Simulation summary

Crystal	Symmetry	System	Method	Remark	Result
Hf2TiPt9	P-3m1	-2.25% biaxial strain in the (0001) plane, other dimensions held	r2SCAN meta-GGA	-	mean nearest-neighbour (NN) spacing 2.742 angstrom; shortest bond length from Hf to its first coordination sphere 2.752 angstrom; longest Hf–neighbour distance in the first coordination sphere 2.805 angstrom
tetragonal VSiSb	P4/nmm, #129	on the lattice of NbSiSb	r2SCAN meta-GGA	-	mean nearest-neighbour (NN) spacing 2.681 angstrom; ⟨dNN⟩ (V site, 9-fold coordination) 2.791 angstrom
AgLaY	Cmcm	on the lattice of MgLaY	r2SCAN meta-GGA	-	mean nearest-neighbour (NN) spacing 3.186 angstrom; ⟨dNN⟩ (Ag site, 12-fold coordination) 3.486 angstrom
rhombohedral ordered Ga₀.₆Al₀.₄P₀.₂As₀.₈	R3m, #160	on the lattice of In3Al2PAs4	r2SCAN meta-GGA	-	mean nearest-neighbour (NN) spacing 2.536 angstrom; ⟨dNN⟩ (Ga site, 4-fold coordination) 2.548 angstrom
tetragonal InZnScLu	I4/mmm, #139	+3% biaxial strain in the (110) plane, other dimensions held	r2SCAN meta-GGA	-	mean nearest-neighbour (NN) spacing 3.042 angstrom; shortest bond length from In to its first coordination sphere 3.165 angstrom; longest In–neighbour distance in the first coordination sphere 3.652 angstrom
rhombohedral AlTi₂C	R3̄m, #166	-1.5% biaxial strain in the (11-20) plane, other dimensions held	r2SCAN meta-GGA	-	mean nearest-neighbour (NN) spacing 2.270 angstrom; shortest bond length from C to its first coordination sphere 2.080 angstrom; longest C–neighbour distance in the first coordination sphere 2.097 angstrom
orthorhombic GaMn	Cmcm, #63	+1.2% shear strain between [100] and [010]	r2SCAN meta-GGA	-	mean nearest-neighbour (NN) spacing 2.544 angstrom; shortest bond length from Mn to its first coordination sphere 2.544 angstrom; longest Mn–neighbour distance in the first coordination sphere 3.033 angstrom
rhombohedral BaNa₄P₂	R3̄m, #166	on the lattice of Na4BaAs2	r2SCAN meta-GGA	-	mean nearest-neighbour (NN) spacing 3.011 angstrom; ⟨dNN⟩ (P site, 10-fold coordination) 3.215 angstrom
tetragonal In₃AuBa	I4mm, #107	+2% biaxial strain in the (110) plane, other dimensions held	r2SCAN meta-GGA	-	mean nearest-neighbour (NN) spacing 2.993 angstrom; shortest bond length from Ba to its first coordination sphere 3.659 angstrom; longest Ba–neighbour distance in the first coordination sphere 4.007 angstrom
hexagonal CuLuGe	P6₃/mmc, #194	on the lattice of LuCuSi	r2SCAN meta-GGA	-	mean nearest-neighbour (NN) spacing 2.554 angstrom; ⟨dNN⟩ (Ge site, 3-fold coordination) 2.346 angstrom
monoclinic ordered Zn₀.₅Hg₀.₅Se	Cm, #8	+2% uniaxial strain along [001], other dimensions held	r2SCAN meta-GGA	-	mean nearest-neighbour (NN) spacing 2.529 angstrom; shortest bond length from Se to its first coordination sphere 2.462 angstrom; longest Se–neighbour distance in the first coordination sphere 2.694 angstrom
tetragonal Pt₂RuV	P4/mmm, #123	on the lattice of VFePt2	r2SCAN meta-GGA	-	mean nearest-neighbour (NN) spacing 2.710 angstrom; ⟨dNN⟩ (Ru site, 12-fold coordination) 2.714 angstrom
hexagonal delafossite CuScO₂	-	+1.12% shear strain between [0001] and [11-20]	r2SCAN meta-GGA	-	mean nearest-neighbour (NN) spacing 1.902 angstrom; shortest bond length from Sc to its first coordination sphere 2.123 angstrom; longest Sc–neighbour distance in the first coordination sphere 2.123 angstrom
monoclinic ordered ZnSiP₁.₅Sb₀.₅	C2, #5	on the lattice of Cd2Si2P3Sb	r2SCAN meta-GGA	-	mean nearest-neighbour (NN) spacing 2.398 angstrom; ⟨dNN⟩ (Zn site, 4-fold coordination) 2.553 angstrom
delafossite CoPdO₂	-	+1.5% uniaxial strain along [0001], other dimensions held	r2SCAN meta-GGA	-	mean nearest-neighbour (NN) spacing 1.933 angstrom; shortest bond length from Pd to its first coordination sphere 2.028 angstrom; longest Pd–neighbour distance in the first coordination sphere 2.028 angstrom
rhombohedral ordered In₀.₆Ga₀.₄P₀.₄Sb₀.₆	R3m, #160	+1% uniaxial strain along [0001], other dimensions held	r2SCAN meta-GGA	-	mean nearest-neighbour (NN) spacing 2.626 angstrom; shortest bond length from Sb to its first coordination sphere 2.655 angstrom; longest Sb–neighbour distance in the first coordination sphere 2.841 angstrom
rhombohedral InGeSbSe₄	R3m, #160	+4.5% shear strain between [11-20] and [0001]	r2SCAN+rVV10	-	mean nearest-neighbour (NN) spacing 2.692 angstrom; shortest bond length from In to its first coordination sphere 2.670 angstrom; longest In–neighbour distance in the first coordination sphere 2.941 angstrom
ZrS	P4/nmm	+1.6% biaxial strain in the (110) plane, other dimensions held	r2SCAN meta-GGA	-	mean nearest-neighbour (NN) spacing 2.624 angstrom; shortest bond length from Zr to its first coordination sphere 2.624 angstrom; longest Zr–neighbour distance in the first coordination sphere 2.941 angstrom
cubic TaHfF₆	Fm3̄m, #225	on the lattice of HfVF6	r2SCAN meta-GGA	doubtful: a missing or small moment may come from starting with too little spin, or none	mean nearest-neighbour (NN) spacing 2.023 angstrom; ⟨dNN⟩ (Ta site, 6-fold coordination) 2.043 angstrom
cubic GaCoMn₂	F4̄3m, #216	+2.4% biaxial strain in the (111) plane, other dimensions held	r2SCAN meta-GGA	-	mean nearest-neighbour (NN) spacing 2.541 angstrom; shortest bond length from Mn to its first coordination sphere 2.532 angstrom; longest Mn–neighbour distance in the first coordination sphere 2.613 angstrom
tetragonal AgCd	P4/nmm, #129	on the lattice of AuAg	r2SCAN meta-GGA	-	mean nearest-neighbour (NN) spacing 2.867 angstrom; ⟨dNN⟩ (Cd site, 12-fold coordination) 2.941 angstrom
Al4NP2As	Pmm2	+1% uniaxial strain along [001], other dimensions held	r2SCAN meta-GGA	-	mean nearest-neighbour (NN) spacing 2.240 angstrom; shortest bond length from As to its first coordination sphere 2.396 angstrom; longest As–neighbour distance in the first coordination sphere 2.401 angstrom
monoclinic CdMg₅O₆	P2/m, #10	on the lattice of Mg5ZnO6	r2SCAN meta-GGA	-	mean nearest-neighbour (NN) spacing 2.062 angstrom; ⟨dNN⟩ (Cd site, 6-fold coordination) 2.228 angstrom
ZnIn2SnAs4	I-42m	on the lattice of ZnIn2SnP4	r2SCAN meta-GGA	-	mean nearest-neighbour (NN) spacing 2.443 angstrom; ⟨dNN⟩ (As site, 4-fold coordination) 2.506 angstrom
La2Pt	I4/mcm	on the lattice of La2Ni	r2SCAN meta-GGA	-	mean nearest-neighbour (NN) spacing 3.059 angstrom; ⟨dNN⟩ (Pt site, 10-fold coordination) 3.100 angstrom
tetragonal LaZn₂Si₂	P4/mmm, #123	on the lattice of Mg2LaSi2	r2SCAN meta-GGA	-	mean nearest-neighbour (NN) spacing 2.726 angstrom; ⟨dNN⟩ (Zn site, 8-fold coordination) 2.901 angstrom
WTaN2	P3m1	on the lattice of WMoN2	DFT (PBEsol)	-	mean nearest-neighbour (NN) spacing 1.957 angstrom; ⟨dNN⟩ (Ta site, 4-fold coordination) 2.042 angstrom
trigonal ordered PbS₀.₂₅Se₀.₂₅Te₀.₅	P3m1, #156	on the lattice of Hg4SSeTe2	r2SCAN meta-GGA	-	mean nearest-neighbour (NN) spacing 2.797 angstrom; ⟨dNN⟩ (Pb site, 4-fold coordination) 2.829 angstrom
Ir2MnGa	P4/mmm	on the lattice of Ir2ZnGa	r2SCAN meta-GGA	-	mean nearest-neighbour (NN) spacing 2.597 angstrom; ⟨dNN⟩ (Mn site, 8-fold coordination) 2.626 angstrom
MgZn2O3	I-4m2	+2% biaxial strain in the (001) plane, other dimensions held	r2SCAN meta-GGA	-	mean nearest-neighbour (NN) spacing 1.997 angstrom; shortest bond length from O to its first coordination sphere 1.990 angstrom; longest O–neighbour distance in the first coordination sphere 2.008 angstrom
monoclinic Pd₂TlRbCs₂S₄	Cm, #8	+2.25% shear strain between [001] and [010]	r2SCAN meta-GGA	-	mean nearest-neighbour (NN) spacing 2.753 angstrom; shortest bond length from Rb to its first coordination sphere 3.450 angstrom; longest Rb–neighbour distance in the first coordination sphere 4.516 angstrom
Mg2Zn3S5	R3m	+1.12% shear strain between [1-100] and [11-20]	HSE06 hybrid DFT	-	mean nearest-neighbour (NN) spacing 2.372 angstrom; shortest bond length from Mg to its first coordination sphere 2.411 angstrom; longest Mg–neighbour distance in the first coordination sphere 2.455 angstrom